Computed values

The (110) surface of InAlN2 (I-42d) (8.3 Å film) was studied in DFT (PBEsol), where its surface energy equals 1.93 J/m².

The (110) surface of BSb (F-43m) (3.7 Å film) was studied in DFT (PBEsol) (remark: doubtful: it includes the strain energy of another functional's geometry), where its surface energy equals 1.06 J/m².

Within SevenNet-l3i5 (machine-learned potential), a (100)-oriented surface of PtNiGe2 (Pmn21, no. 31) (3.6 Å slab) is found to have a surface energy of 0.74 J/m².

Within DFT-LDA, a (11-20)-oriented surface of ordered MgCl1.5Br0.5 (P-6m2, no. 187) (6.5 Å slab) (remark: doubtful: it includes the strain energy of another functional's geometry) is found to have a surface energy of 0.22 J/m².

Within DFT (PBEsol), a (110)-oriented surface of ScGa (Pm-3m, no. 221) (4.7 Å slab) (remark: doubtful: it includes the strain energy of another functional's geometry) is found to have a surface energy of 1.35 J/m².

A (001)-oriented surface of Sc2InN3 (Immm, no. 71) (9.6 Å slab) was studied in DFT (PBEsol), where its surface energy equals 2.70 J/m².

Within PW91, a (110)-oriented surface of rock-salt TiN (Fm-3m, no. 225) (7.4 Å slab) (remark: doubtful: it includes the strain energy of another functional's geometry) is found to have a surface energy of 2.90 J/m².

The (010) surface of TaVO5 (P21/m) (7.5 Å film) was studied in DFT (PBE), where its surface energy equals 0.47 J/m².

A (110)-oriented surface of B2 CoFe (Pm-3m, no. 221) (7.9 Å slab) was studied in DFT (PBEsol), where its surface energy equals 2.64 J/m².

A (001)-oriented surface of orthorhombic BaI2 (5.4 Å slab) was studied in rSCAN (remark: doubtful: it includes the strain energy of another functional's geometry), where its surface energy equals 0.07 J/m².

The (11-20) surface of GeSnPCl (R3m) (3.9 Å film) was studied in DFT (PBE) (remark: doubtful: it includes the strain energy of another functional's geometry), where its surface energy equals 0.17 J/m².

Within DFT (PBEsol), a (010)-oriented surface of ordered Mg0.5Zn0.5O (C2/m, no. 12) (7.5 Å slab) is found to have a surface energy of 1.94 J/m².

A (10-10)-oriented surface of δ′-NbN (P63/mmc, no. 194) (5.2 Å slab) was studied in DFT (PBE), where its surface energy equals 2.11 J/m².

A (100)-oriented surface of D023 HfAl3 (9.8 Å slab) was studied in DFT (PBE) (remark: doubtful: it includes the strain energy of another functional's geometry), where its surface energy equals 1.67 J/m².

Measurements on Ag (Fm-3m) find a mean surface energy of 1.13 J/m² (solid-vapor). A (001)-oriented surface of fcc Ag (14.2 Å slab) was studied in MEAM (force field), where its surface energy equals 0.97 J/m².

A (11-20)-oriented surface of FePd (R-3m, no. 166) (8.0 Å slab) was studied in DFT (PBEsol), where its surface energy equals 2.03 J/m².

A (100)-oriented surface of cristobalite-type GeO2 (P41212, no. 92) (5.0 Å slab) was studied in PET-MAD-S 1.6+D3(BJ) (machine-learned potential), where its surface energy equals 0.70 J/m².

The (11-20) surface of Sn4C3Ge (P3m1) (9.4 Å film) was studied in DFT (PBEsol) (remark: doubtful: it includes the strain energy of another functional's geometry), where its surface energy equals 0.99 J/m².

Within r2SCAN meta-GGA, a (100)-oriented surface of CaC2-type LuC2 (I4/mmm, no. 139) (8.8 Å slab) is found to have a surface energy of 1.43 J/m².

A (100)-oriented surface of WGeSi (I4mm, no. 107) (6.6 Å slab) was studied in DFT (PBE), where its surface energy equals 2.27 J/m².

A (11-20)-oriented surface of AgSbTe2 (R-3m, no. 166) (8.7 Å slab) was studied in DFT (PBE), where its surface energy equals 0.26 J/m².

Within DFT (PBEsol), the (11-20) surface of MgZn2Se3 (P3m1) (8.1 Å film) is found to have a surface energy of 0.42 J/m².

A (100)-oriented surface of SrPdCdGa2 (P4/nmm, no. 129) (4.4 Å slab) was studied in DFT (PBEsol), where its surface energy equals 0.91 J/m².

A (11-20)-oriented surface of TaMoC2 (P-6m2, no. 187) (5.9 Å slab) was studied in DFT (PBEsol), where its surface energy equals 3.32 J/m².